Simulation summary

Compound	Space group	Method	Result
V2Ni3Rh3	Pmmm	r2SCAN	electric field gradient V_zz at V 0.62 ×10²¹ V/m²; η_Q(V) 0.91; magnitude of the V quadrupole coupling constant 0.776 MHz; highest V NQR frequency 0.152 MHz
BaRh2F12	P-1	r²SCAN+rVV10	electric field gradient V_zz at Ba -3.21 ×10²¹ V/m²; η_Q(Ba) 0.96; magnitude of the Ba quadrupole coupling constant 18.3 MHz; highest Ba NQR frequency 10.5 MHz; electric field gradient V_zz at Rh 22.0 ×10²¹ V/m²; η_Q(Rh) 0.04
VBrCl3	P2_1/m	r²SCAN+U+rVV10	electric field gradient V_zz at V 8.50 ×10²¹ V/m²; η_Q(V) 0.07; magnitude of the V quadrupole coupling constant 10.7 MHz; highest V NQR frequency 2.29 MHz; electric field gradient V_zz at Br 21.9 ×10²¹ V/m²; η_Q(Br) 0.72
skutterudite LaOs4As12	-	r2SCAN	electric field gradient V_zz at La 0.00 ×10²¹ V/m²; electric field gradient V_zz at As -14.9 ×10²¹ V/m²; η_Q(As) 0.44; magnitude of the As quadrupole coupling constant 112 MHz; highest As NQR frequency 57.8 MHz
La2TiVN5	Cmc2_1	r2SCAN	electric field gradient V_zz at Ti 4.42 ×10²¹ V/m²; η_Q(Ti) 0.80; magnitude of the Ti quadrupole coupling constant 26.4 MHz; highest Ti NQR frequency 5.28 MHz; electric field gradient V_zz at V -4.28 ×10²¹ V/m²; η_Q(V) 0.80
NaTlNpCl6	P-31c	r²SCAN+U	electric field gradient V_zz at Na 0.131 ×10²¹ V/m²; η_Q(Na) 0.00; magnitude of the Na quadrupole coupling constant 0.330 MHz; highest Na NQR frequency 0.165 MHz; electric field gradient V_zz at Tl -1.08 ×10²¹ V/m²; η_Q(Tl) 0.00
KLiY2Te4	Cmcm	r²SCAN+rVV10	electric field gradient V_zz at K 0.88 ×10²¹ V/m²; η_Q(K) 0.41; magnitude of the K quadrupole coupling constant 1.28 MHz; highest K NQR frequency 0.657 MHz; electric field gradient V_zz at Li -0.054 ×10²¹ V/m²; η_Q(Li) 0.92
Ba2Pd2Ag	C2/c	r2SCAN	electric field gradient V_zz at Ba 9.50 ×10²¹ V/m²; η_Q(Ba) 0.43; magnitude of the Ba quadrupole coupling constant 54.2 MHz; highest Ba NQR frequency 27.9 MHz; electric field gradient V_zz at Pd 12.6 ×10²¹ V/m²; η_Q(Pd) 0.72
TlAgCu2Br4	I222	r²SCAN+rVV10	electric field gradient V_zz at Tl 2.79 ×10²¹ V/m²; η_Q(Tl) 0.18; electric field gradient V_zz at Ag -2.91 ×10²¹ V/m²; η_Q(Ag) 0.19; electric field gradient V_zz at Cu -6.97 ×10²¹ V/m²; η_Q(Cu) 0.21
Sc8CP3S3	R-3m	r2SCAN	electric field gradient V_zz at C 0.12 ×10²¹ V/m²; η_Q(C) 0.00; electric field gradient V_zz at P 0.73 ×10²¹ V/m²; η_Q(P) 0.13; electric field gradient V_zz at S 0.79 ×10²¹ V/m²; η_Q(S) 0.14
Na2Al(OH)4Cl	P4/nmm	r2SCAN	electric field gradient V_zz at H 4.17 ×10²¹ V/m²; η_Q(H) 0.04; magnitude of the H quadrupole coupling constant 0.288 MHz; highest H NQR frequency 0.219 MHz; electric field gradient V_zz at Cl 1.39 ×10²¹ V/m²; η_Q(Cl) 0.00
C7H4N2O2Se	P2_1	r²SCAN+rVV10	electric field gradient V_zz at Se -60.5 ×10²¹ V/m²; η_Q(Se) 0.76
NaTl2InI4	P2/m	r²SCAN+rVV10	electric field gradient V_zz at Na 0.058 ×10²¹ V/m²; η_Q(Na) 0.32; magnitude of the Na quadrupole coupling constant 0.146 MHz; highest Na NQR frequency 0.074 MHz; electric field gradient V_zz at In -0.66 ×10²¹ V/m²; η_Q(In) 0.84
Ti2Pt9Sb	P4/mmm	r2SCAN	electric field gradient V_zz at Ti -0.37 ×10²¹ V/m²; η_Q(Ti) 0.00; magnitude of the Ti quadrupole coupling constant 2.22 MHz; highest Ti NQR frequency 0.475 MHz; electric field gradient V_zz at Sb 3.87 ×10²¹ V/m²; η_Q(Sb) 0.00
Mn3Be2Si4	C2/c	r2SCAN	electric field gradient V_zz at Be -0.31 ×10²¹ V/m²; η_Q(Be) 0.57; magnitude of the Be quadrupole coupling constant 0.402 MHz; highest Be NQR frequency 0.212 MHz
La4PN2Te2	C2/m	r²SCAN+rVV10	electric field gradient V_zz at P 10.8 ×10²¹ V/m²; η_Q(P) 0.16; electric field gradient V_zz at N -1.26 ×10²¹ V/m²; η_Q(N) 0.96; magnitude of the N quadrupole coupling constant 0.621 MHz; highest N NQR frequency 0.614 MHz